First-principles data

cubic perovskite SrSiO3, Ag_Sr, 1 out of 8 by AK13 -> theoretical maximum gap around the Fermi energy 3.859 eV, theoretical occupied-unoccupied gap 0.000 eV
IrPS3Se (C2/m, #12), nanosheet, number of layers: 2 by r²SCAN+D3(BJ) -> energy of cleavage 0.4 J/m2